DFT results

Task: estimate the HISS + one-dimensional multiphonon theory with HSE06 coupling result for a missing O atom next to Ca at the Ga position in β-Ga2O3 in #12 (Ga site with 6 O neighbours at a mean 2.00 Å and O site with 3 Ga neighbours at a mean 1.87 Å, magnetic moment 1 μ_B at q = 0 and 0 μ_B at q = -1, metastable configuration at q = 0) (remark: one charge is never the lowest (negative U); such values missed their lab check badly, and real capture can be far faster).
Answer: electron capture cross-section σ_n at 300 K via direct multiphonon emission, defect charge q = 0 before capture 7.9e-15 cm²

Task: estimate the r²SCAN on HSE06 geometries result for Na on Al's site in wurtzite AlN in P63mc (charge +1, spin 3/2, about C3v symmetry, nucleus: N with 3 Al at 1.86 Å and 1 Na at 2.22 Å, 3.49 Å from the atom with the most spin) (remark: in a test radical the isotropic part was over 25% off the all-electron value).
Answer: isotropic part of the nitrogen-14 hyperfine tensor 6.71 MHz and dipolar hyperfine coupling T of ¹⁴N (A∥ = A_iso + 2T) 5.19 MHz